{"formula": "(101) facet of SiO2 (α-cristobalite) terminated by NH2 at an areal density of 4.9 nm⁻²", "case": "band of the twist of NH2 bonded to Hf and Si (mixed with the wag of NH2 bonded to Hf and Si; the lower in wavenumber of 2 such; one mode per cell) at the reacting site after the step N-H* + HfCl4 → N-HfCl3* + HCl, simulation cell of 1.6 nm²", "xc": "r2SCAN+rVV10", "remark": "not checked against measurements; one of several forms of this termination; the product may have lower forms", "absolute IR intensity A per cell (E-field perpendicular to the surface) [km/mol]": 48}
{"formula": "H-terminated Si(110) (apart from the reaction site)", "case": "band of the Si-H stretch of SiH bonded to three Si (2 modes per cell) at the reacting site before the step Si2H6(g) → SiH3* + SiH3* (at two bonded surface atoms (bare Ge and bare Ge)), simulation cell of 1.3 nm²", "xc": "r2SCAN+rVV10", "remark": "not checked against measurements; this method's intensities are noisy on Si and Ge, and weak ones by twofold or more", "absolute IR intensity A per cell (E-field perpendicular to the surface) [km/mol]": 20}